Simulation summary

formula & symmetry & case & method & energy of formation [eV] \\
\hline
HfPtSi & Pnma & neutral Hf vacancy, 24-atom cell, from the pure elements & PET-MAD-S 1.6+D3(BJ) (machine-learned potential) & 3.8 \\